Computed values

δ-Ni2Si (uniaxial strain ε = +2% along [010]) was studied in PET-OMat-S (machine-learned potential), where its energy relative to the unstrained cell equals 2.762 meV/atom and its uniaxial stress, positive in tension equals 4.190 GPa.